Task: estimate the PBE result for Pb3HfNb2O9 [Cmmm] (+1% uniaxial strain along [010]).
Answer: electronic DOS in a window of about ±0.4 eV centered on the Fermi energy 0.323 states/eV per atom, energy difference ΔE with respect to the unstrained lattice 0.568 meV per atom and longitudinal stress in uniaxial tension (+) or compression (−) 1.461 GPa

Q: What does PBE give for Mn2FeTe3 [R32]?
A: The electronic DOS in a window of about ±0.4 eV centered on the Fermi energy is 1.014 states/eV per atom, the spin polarisation of the electronic states near the Fermi level is -40.41 % and the largest atomic spin magnetic moment is 3.606 μ_B.

Task: estimate the PBE+D3(BJ) result for Mo3NbS4Se4 [P3m1].
Answer: electronic DOS in a window of about ±0.4 eV centered on the Fermi energy 0.214 states/eV per atom

Task: estimate the r²SCAN result for pyrite-type PtBi2 [Pa-3].
Answer: electronic DOS in a window of about ±0.4 eV centered on the Fermi energy 0.330 states/eV per atom

Task: estimate the LDA result for Bi7Pt4Sb [R3].
Answer: electronic DOS in a window of about ±0.4 eV centered on the Fermi energy 0.393 states/eV per atom

Q: What does PBEsol give for Cu2TaZr [P4mm]?
A: The electronic DOS in a window of about ±0.4 eV centered on the Fermi energy is 0.878 states/eV per atom.

Q: What does PBEsol give for Pt3Co2Si10 [I4/mmm] (+1.2% biaxial strain in the (001) plane)?
A: The electronic DOS in a window of about ±0.4 eV centered on the Fermi energy is 0.185 states/eV per atom, the energy difference ΔE with respect to the unstrained lattice is 2.076 meV per atom and the average in-plane stress (tensile positive) is 1.843 GPa.

Q: What does LDA give for delta-molybdenum mononitride [P63mc] (-1% biaxial strain in the (0001) plane)?
A: The electronic DOS in a window of about ±0.4 eV centered on the Fermi energy is 0.406 states/eV per atom, the energy difference ΔE with respect to the unstrained lattice is 3.872 meV per atom and the average in-plane stress (tensile positive) is -6.771 GPa.

Task: estimate the BLYP result for ordered Hf0.375Ti0.625N [P4mm].
Answer: electronic DOS in a window of about ±0.4 eV centered on the Fermi energy 0.419 states/eV per atom

Q: What does PBE give for InTaScC [P-3m1] (P3m1 order with 0% unlike pairs)?
A: The electronic DOS in a window of about ±0.4 eV centered on the Fermi energy is 0.403 states/eV per atom.

Q: What does r²SCAN give for NbHfO4 [P21] (remark: doubtful)?
A: The electronic DOS in a window of about ±0.4 eV centered on the Fermi energy is 0.398 states/eV per atom.

Q: What does PBE give for Pd2Co3Si10 [C2/m]?
A: The electronic DOS in a window of about ±0.4 eV centered on the Fermi energy is 0.229 states/eV per atom.